{"formula": "SrCaRuGa", "sg": "Pm", "xc": "r²SCAN", "calculated energy gap [eV]": 0.00}
{"formula": "monoclinic Zn3HgSe2Te2", "sg": "Cm, no. 8", "xc": "HSE06", "calculated energy gap [eV]": 1.43}
{"formula": "tetragonal Na3CoO2", "sg": "P4_2/mnm, no. 136", "xc": "r2SCAN+rVV10", "remark": "doubtful: the cells may be in different spin or electronic states, so their differences needn't come from the stated change", "calculated energy gap [eV]": 0.99}
{"formula": "cubic HfIrSn", "sg": "F-43m, no. 216", "case": "(110) facet, 8.9 Å film", "xc": "mBEEF", "calculated energy gap [eV]": 0.00}
{"formula": "tetragonal Y2Pt2Bi", "sg": "P4/mbm, no. 127", "case": "(100) facet, 7.9 Å film", "xc": "HSE06", "calculated energy gap [eV]": 0.00}
{"formula": "orthorhombic KPdH", "sg": "Cmcm, no. 63", "case": "(100) facet, 5.4 Å film", "xc": "HISS+SOC", "calculated energy gap [eV]": 1.88}
{"formula": "CaPS3", "sg": "C2/m", "xc": "MS-B86bl", "calculated energy gap [eV]": 3.00}
{"formula": "tetragonal V2Sn", "sg": "I4/mmm, no. 139", "case": "(101) facet, 12.1 Å film", "xc": "r²SCAN", "calculated energy gap [eV]": 0.00}
{"formula": "rhombohedral La2NiCuO6", "sg": "R-3, no. 148", "case": "(11-20) facet, 5.4 Å film", "xc": "r²SCAN", "calculated energy gap [eV]": 0.00}
{"formula": "orthorhombic VW5Mo6", "sg": "Immm, no. 71", "case": "(001) facet, 6.6 Å film", "xc": "HISS", "calculated energy gap [eV]": 0.00}
{"formula": "monoclinic HgMgZn2Te4", "sg": "Pm, no. 6", "xc": "HSE06", "calculated energy gap [eV]": 1.61}
{"formula": "Rh3Sn4", "sg": "R-3m", "case": "(11-20) surface, 10.2 Å film", "xc": "vdW-DF-cx", "calculated energy gap [eV]": 0.00}
{"formula": "tetragonal SrPb3Ba2B2N6", "sg": "I4mm, no. 107", "xc": "GGA-PBEsol", "calculated energy gap [eV]": 0.20}
{"formula": "orthorhombic Pt2Cu", "sg": "Cmcm, no. 63", "case": "(001) facet, 9.7 Å film", "xc": "WC", "calculated energy gap [eV]": 0.00}
{"formula": "hexagonal LuAuSi", "sg": "P-6m2, no. 187", "case": "(11-20) facet, 6.4 Å film", "xc": "HSE06", "calculated energy gap [eV]": 0.00}
{"formula": "monoclinic InSe2", "sg": "C2/m, no. 12", "case": "two-dimensional structure, 2 layers", "xc": "HLE16", "calculated energy gap [eV]": 0.97}
{"formula": "HfMo2N3", "sg": "P6322", "case": "(10-10) surface, 13.0 Å film", "xc": "HSE06", "calculated energy gap [eV]": 0.00}
{"formula": "GeI2", "sg": "P-3m1", "xc": "LDA", "calculated energy gap [eV]": 1.76}
{"formula": "orthorhombic Hf3ZrMn2GaSb2", "sg": "Amm2, no. 38", "xc": "HSE06", "remark": "not the ground state", "calculated energy gap [eV]": 0.00}
{"formula": "CaLa4Y", "sg": "P4/mmm", "case": "(110) surface, 10.4 Å film", "xc": "HSE06", "calculated energy gap [eV]": 0.00}
{"formula": "tetragonal Y2HfP3", "sg": "I4/mmm, no. 139", "case": "(100) facet, 11.6 Å film", "xc": "HSE03", "calculated energy gap [eV]": 0.00}
{"formula": "tetragonal BaRuIrGe2", "sg": "I-4m2, no. 119", "case": "(100) facet, 17.1 Å film", "xc": "HSE06", "calculated energy gap [eV]": 0.00}
{"formula": "Al5P2As3", "sg": "C2", "case": "(100) surface, 8.8 Å film", "xc": "HISS+SOC", "calculated energy gap [eV]": 0.89}
{"formula": "monoclinic Ta2Mo2S7Se", "sg": "Cm, no. 8", "xc": "OFR2", "calculated energy gap [eV]": 0.00}